Computed values

compound	space group	theory	result
Sc2BaTe4 (1 0 0)	Pnma, #62	band alignment in G0W0 (on r²SCAN's bands)	electron affinity by G0W0 at the most stable face 3.21 eV
ScY7O12 (0 1 1)	C2/c, #15	G0W0 from r²SCAN, with the vacuum from r²SCAN	electron affinity by G0W0 at the most stable face 1.34 eV; ionisation energy by G0W0 at the most stable face 7.45 eV